Computed values

1. Cd-substituted polar orthorhombic ZrO2 with Cd on 3.12% of cation sites and 1.56% of the O sites vacant to compensate it, fully relaxed Zr31CdO63 supercell, one special quasi-random structure: r2SCAN+rVV10 mean Z* of Cd 2.50 e, mean Z* of Zr 5.35 e, mean Z* of O -2.67 e